P in place of one Ni atom in the top plane of the ferromagnetic Ni(111) surface
functional: rev-vdW-DF2
remark: this method missed its lab check on pure metals
E_sub (P from PH3(g) − 3/2 H2(g), Ni to FM bulk Ni): -2.13 eV
segregation energy E_seg with respect to the same type of site at a depth of 4.0 Å (negative if this site is favoured): -0.86 eV

Bi(SiH3)2 + SiH3 dissociation channel of the isolated Bi(SiH3)3 molecule
functional: ωB97M-V//ωB97X-D3(BJ)
remark: not checked against measurements
BDE(0 K): 2.32 eV

ε-zirconium dihydride in I4/mmm, r2SCAN structure
functional: r²SCAN + SOC + Boltzmann transport with a constant mean free path
remark: not checked against measurements
orbital magnetoresistance with the field perpendicular to the current (three-axis average, field × mean free path = 100 T nm): 1.5 %
orbital magnetoresistance with the field perpendicular to the current (three-axis average, field × mean free path = 1000 T nm): 72 %
longitudinal orbital magnetoresistance Δρ/ρ at Bℓ = 100 T nm, averaged over three axes: 0.75 %
longitudinal orbital magnetoresistance Δρ/ρ at Bℓ = 1000 T nm, averaged over three axes: 24 %

Ni-for-Pd substitution in suspended single-layer penta-PdS2
functional: r²SCAN+rVV10
remark: a lower bound, as the guest's own compounds aren't counted; not checked against measurements
ΔEf, neutral charge state, S-rich, Ni supplied by fcc Ni: -0.56 eV
ΔEf, neutral charge state, Pd-rich, Ni supplied by fcc Ni: 0.08 eV

amorphous In-Ga-Zn-O (In:Ga:Zn = 3:1:2), In atom (neighbours O at 2.05, 2.13, 2.17 and 2.18 Å; H at 1.84 Å; nearest metal Zn at 3.05 Å; 1.84 Å from the defect) at an O vacancy holding one H (charge 0; as H on metal; the missing O was bonded to 3 In; nearest metals In at 2.0 Å, In at 2.2 Å, In at 2.4 Å, Zn at 3.4 Å and Zn at 3.5 Å)
functional: r2SCAN
remark: not checked against measurements; a learned potential made the glass; it may ionize in a larger cell; this method's Ga and In couplings were 30 to 70% too small in two measured radicals; the isotropic part lacks core polarization; this form is never the stable one in HSE06
isotropic ¹¹⁵In HFCC: 786 MHz
¹¹⁵In A-tensor principal value (smallest by absolute value): 756 MHz
second-strongest principal hyperfine coupling to the indium-115 nucleus: 757 MHz
strongest principal hyperfine coupling to the indium-115 nucleus: 844 MHz

Co substituting for Si at the coincidence interface of B20 CoSi(001) with Ti(0001), substituting for Si 1.7 Å from the interface plane, one antisite atom per 1.15 nm², matched at 6:15 surface cells, rotated by 0°, Ti strained by 3.4% and -0.5%
functional: r2SCAN
remark: not checked against measurements; an idealized interface, with no sites tried inside the Ti; the partner has distorted; a lower structure may exist; the host has moments that may be an artifact; the interface was relaxed in a higher electronic state
solute segregation energy, referenced to a substitutional site in bulk CoSi (negative values favour segregation): -0.73 eV

O-deficient, La-doped monoclinic Hf0.5Zr0.5O2 (P21/c), 12.5% of cation sites holding La and 3.12% of O sites empty for charge neutrality, clamped to the polar phase's (111) plane at +2% biaxial strain, in its own lowest orientation, one quasi-random Hf14Zr14La4O62 cell
functional: r²SCAN+rVV10
mean atomic charge of La from Bader analysis: 2.15 e
mean atomic charge of Hf from Bader analysis: 2.71 e
mean atomic charge of Zr from Bader analysis: 2.67 e
mean atomic charge of O from Bader analysis: -1.35 e

clean α-Al2O3(0001) surface, ordered monolayer of the thiol C8H18S (R-SH → RS* + H*, R = octyl, H* on a surface anion)
functional: r²SCAN+rVV10 on rev-vdW-DF2 geometries
remark: this kind of calculation missed its lab check
coverage Γ of lowest E per molecule (tested at 2.56, 3.41 and 5.11): 2.56 molecules/nm²

the reaction (Cp)* → cyclo[CCHCHCHCH]* + H* on Si-terminated C54-TiSi2(111)
functional: r²SCAN+rVV10//rev-vdW-DF2
remark: not checked against measurements; the surface itself rearranges
reaction energy relative to isolated adsorbed species, without coadsorbate interactions: 0.10 eV

an isolated pair of neutral Be and Hf atoms, lowest electronic state found, spin-unrestricted
functional: scalar-relativistic r²SCAN
expectation value of S² at a separation of 0.45 Å: 0.00
expectation value of S² at a separation of 0.5 Å: 0.00
expectation value of S² at a separation of 0.6 Å: 0.00
expectation value of S² at a separation of 0.7 Å: 0.00
expectation value of S² at a separation of 0.8 Å: 0.00
expectation value of S² at a separation of 0.9 Å: 0.00

H2O2 on Ta-ended bare θ-TaN(0001), coverage 1.12 per nm², reacted: split into 2 × OH (on Ta), 1 O-O bond opened
functional: r²SCAN+rVV10
remark: this method missed its lab check; the surface is metastable, as it has a lower form
reactive adsorption energy E_ads vs. gas-phase adsorbate (more negative = stronger binding): -9.04 eV

fluorinated wurtzite ZnO(10-10), with 11.9 F per nm², reaction Zn* + CO(g) → Zn(CO)* at a top Zn atom (originally bonded to 4 F and 1 O), 1.34 nm² cell
functional: HSE06-D3(BJ)//r²SCAN+rVV10
remark: not checked against measurements; the surface is metastable, as it has a lower form
ΔE_rxn for the ligand-uptake step: -0.25 eV

Si(100)-(2×1), with one OH and one H on each dimer, and every OH on the same side of the row, N atom (in C5H9N2, which has no bond to the surface; bonded to 3 C; one of 2 alike) of reacted 1,3-dimethylimidazol-2-ylidene (turned into C5H9N2 (with H from the slab, with no bond to the surface)), coverage 0.85 per nm²
functional: PBEsol ΔSCF on r²SCAN+rVV10 geometries
remark: not checked against measurements; other products may be lower; less sure, as electrons probably drifted into a level that the hole pulls down
core-level N 1s binding-energy shift (relative to N bonded to 3 C in gaseous IMe): 0.87 eV

Ge(001)-(2×1):H at an in-plane strain of +1.5%, reaction H* + H* → H2(g) (recombinative desorption) at neighbouring atoms of two dimers in one row (Ge-H and Ge-H), 2.64 nm² cell
functional: RPBE//r²SCAN+rVV10
remark: r2SCAN+rVV10 missed its lab check on barriers
activation barrier: 1.44 eV
ΔE‡_rev (adsorbed products): 0.16 eV

monoclinic hafnium oxide, Br incorporated on the O sublattice, on the O site with 3 Hf neighbours at a mean 2.08 Å, net spin 0 μB at charge +1 and 1 μB at charge 0
functional: r2SCAN
remark: the host also self-traps holes; such energies were too low in their lab check
vertical emission energy for recombination of a valence band hole with the defect in charge state 0: 3.58 eV

CH2CNH on Rh(111)
functional: detailed balance with unit sticking on r²SCAN+rVV10//rev-vdW-DF2
remark: the same calculation in rev-vdW-DF2 missed its lab check on binding energies; the slab's lower magnetic state isn't used
log10 k_des (s⁻¹) at 200 °C: -9.6
log10 k_des (s⁻¹) at 300 °C: -4.8
log10 k_des (s⁻¹) at 400 °C: -1.3

reaction N2H4* + I* → NH2NH* + HI* on the Mo(321) surface
functional: r²SCAN+rVV10//rev-vdW-DF2
remark: not checked against measurements
reaction energy relative to isolated adsorbed species, without coadsorbate interactions: 1.50 eV

anatase titanium dioxide in I4_1/amd, Cu incorporated on the Ti sublattice, charge -2, spin 1/2, about C2v symmetry, nucleus: Ti with 6 O at 1.86 to 2.01 Å, 3.71 Å from the atom with the most spin, mean of 2 alike
functional: PBEsol on HSE06 geometries
remark: not checked against measurements
nuclear quadrupole coupling constant CQ of ⁴⁷Ti: -13.3 MHz

θ-CuAl2 in I4/mcm, (110) top surface, current along [001], single crystal with fully diffuse surfaces
functional: r²SCAN + a Boltzmann size-effect model
remark: not checked against measurements; its bulk resistivity comes from a calculation that missed its lab check
square-wire resistivity at 295 K and 5 nm linewidth: 17.9 micro-ohm cm
square-wire resistivity at 295 K and 10 nm linewidth: 11.8 micro-ohm cm
square-wire resistivity at 295 K and 20 nm linewidth: 8.58 micro-ohm cm

gaseous SnCl(NH2), name: amidochlorotin
functional: ωB97X-D3(BJ)
zero-point vibrational energy (ZPVE): 0.712 eV
ω_min (harmonic): 170 cm^-1
ω_max (harmonic): 3700 cm^-1

amorphous In-Ga-Zn oxide (In:Ga:Zn = 4:2:3), In atom (bonded to 5 O; 3.62 Å from the defect) at interstitial H (charge +1; as a hydroxyl; nearest metals Zn at 2.5 Å, In at 2.6 Å, Ga at 2.6 Å, In at 3.3 Å and Ga at 3.4 Å)
functional: r2SCAN
remark: such values missed their lab check, which had only other elements; a learned potential made the glass; includes a lasting rearrangement of the glass
C_Q (e²qQ/h) of ¹¹⁵In: 179 MHz
EFG asymmetry parameter η: 0.40

strained Si0.5Ge0.5(001)-(2×1):H, lattice-matched in plane to Si (strain −2.0%), reaction H* + H* → H2(g) (recombinative desorption) at neighbouring atoms of two dimers in one row (Ge-H and Ge-H), 2.36 nm² cell
functional: HSE06-D3(BJ)//r²SCAN+rVV10
remark: r2SCAN+rVV10 missed its lab check on barriers; no saddle was found; one random arrangement of the alloy
activation barrier: 1.81 eV

isolated Ru atom on TiN(111) capped with a complete layer of O on the lattice sites of the next N layer
functional: r²SCAN+rVV10
remark: this method missed its lab check on barriers; an idealized termination
surface migration energy by the hopping mechanism, easiest direction: 0.724 eV

the aqueous cleavage of the Si-O bond of SiF3-OPO(OH)2 (a cluster model of phosphosilicate glass) by HF, 3 further explicit waters, etchant at 1 mol/L, associative path
functional: r²SCAN-D4/SMD//B3LYP-D4
remark: this method missed its lab check
ΔG(separated reactants → reactant complex) at 25 °C: -9.9 kJ/mol
first transition-state free energy with respect to infinitely separated reactants (silicon–fluorine bond formation and hydrogen transfer, 25 °C): -7.9 kJ/mol
ΔG(INT1, adduct) at 25 °C relative to separated reactants: -52.1 kJ/mol
ΔG_TS2 relative to the free reactants (Si-O bond forming, T = 25 °C): -38.3 kJ/mol
relative free energy at 25 °C of the adduct formed as the second intermediate, with the sum of the isolated reactants set to zero: -59.0 kJ/mol
Gibbs free energy of TS3 (H transfer) relative to the separated reactants at 25 °C: -22.6 kJ/mol